DFT results

1. molecule of H$_{2}$ occupying an interstice in an amorphous oxide of In and Ga in the atomic ratio 2:1, mean over sites beside voids: r2SCAN + transition-state theory (remark: a learned potential made the glass; not checked against measurements) log10(Γ/s⁻¹) of the minimum-barrier H$_{2}$ → H(metal) + hydroxyl transition, q = 0, T = 100 °C 3.9, log10(Γ/s⁻¹) of the minimum-barrier H$_{2}$ → H(metal) + hydroxyl transition, q = 0, T = 250 °C 6.3, log10(Γ/s⁻¹) of the minimum-barrier H$_{2}$ → H(metal) + hydroxyl transition, q = 0, T = 400 °C 7.6
2. an O vacancy holding two H in amorphous Ga-Zn oxide (Ga:Zn = 1:5), mean over sites: HSE06 + transition-state theory with r2SCAN prefactors (remark: a learned potential made the glass; not checked against measurements) log₁₀ Γ (Γ in s⁻¹), minimum-barrier H hop between metal sites, charge 0, T = 100 °C 4.2, log₁₀ Γ (Γ in s⁻¹), minimum-barrier H hop between metal sites, charge 0, T = 250 °C 6.8, log₁₀ Γ (Γ in s⁻¹), minimum-barrier H hop between metal sites, charge 0, T = 400 °C 8.2
3. O vacancy holding two H in amorphous In-Ga-Zn oxide (In:Ga:Zn = 1:4:1), mean over sites: HSE06 (relaxed in HSE06) + transition-state theory with r2SCAN prefactors (remark: a learned potential made the glass; not checked against measurements) log₁₀ Γ (Γ in s⁻¹), minimum-barrier H hop between metal sites, charge 0, T = 100 °C 0.9, log₁₀ Γ (Γ in s⁻¹), minimum-barrier H hop between metal sites, charge 0, T = 250 °C 4.4, log₁₀ Γ (Γ in s⁻¹), minimum-barrier H hop between metal sites, charge 0, T = 400 °C 6.3
4. hydrogen interstitial (H_i) in a-In-Ga-Zn-O with In:Ga:Zn = 1:2:1, mean over sites: HISS + transition-state theory with r2SCAN prefactors (remark: a learned potential made the glass; not checked against measurements; in r2SCAN it would probably ionise first at some sites) log₁₀ Γ (Γ in s⁻¹), minimum-barrier H hop between metal sites, charge -1, T = 100 °C 0.5, log₁₀ Γ (Γ in s⁻¹), minimum-barrier H hop between metal sites, charge -1, T = 250 °C 4.1, log₁₀ Γ (Γ in s⁻¹), minimum-barrier H hop between metal sites, charge -1, T = 400 °C 6.1